Computed values

In$_{2}$AgLiTe$_{4}$ in I$\bar{4}$2m was studied in HSEsol, where its net moment equals 0.00 μB/atom. Within HSE06, TaCu$_{2}$RbSe$_{4}$ in Ama2 is found to have a computed band gap of 2.59 eV. Tl5AsS4 in Cmc21 was studied in PBEsol, where its volume equals 27.7 Å³/atom. Cu$_{2}$Li$_{4}$Se$_{3}$ in Immm was studied in r2SCANh, where its computed least direct gap equals 2.12 eV, its density equals 4.28 g/cm³ and its energy above competing phases equals 24 meV/atom. Zr$_{5}$Sc$_{2}$O$_{13}$ in P1 was studied in PBE, where its net moment equals 0.00 μB/atom. Within PBE, BeIrLiSi in F$\bar{4}$3m is found to have a density of 8.45 g/cm³, an energy above competing phases of 14 meV/atom, a cohesive energy of 4.81 eV/atom and a states at Fermi level of 0.42 per eV per atom. SnIF in Pnma was studied in r2SCAN+rVV10, where its computed band gap equals 2.75 eV. beta-Y$_{2}$Si$_{2}$O$_{7}$ in C2/m was studied in PBE, where its energy of formation equals -3.22 eV/atom. Ag$_{3}$LaF$_{12}$ in R$\bar{3}$ was studied in r2SCAN, where its net moment equals 0.00 μB/atom. Within HSE06, Rb3OCl in I4/mcm is found to have an energy of formation of -1.34 eV/atom. Within PBE, Mg$_{3}$TeO$_{6}$ in R$\bar{3}$ is found to have a volume of 11.4 Å³/atom. Within r2SCAN, K2Ni2O3 in I4/mmm is found to have a volume of 21.5 Å³/atom. AlK$_{3}$P$_{2}$ in Ibam was studied in r2SCAN, where its energy of formation equals -0.64 eV/atom. Within r2SCAN, Cr$_{5}$Ge$_{3}$ in I4/mcm is found to have a volume of 14.7 Å³/atom. Within r2SCANh, RuCrCl$_{6}$ in P2/c is found to have a band gap by r2SCANh of 1.62 eV and an excess of the least direct gap over the band gap by r2SCANh of 0.03 eV. Within r2SCAN+rVV10, TaRbOF$_{4}$ in C2 is found to have a bulk modulus of 34 GPa.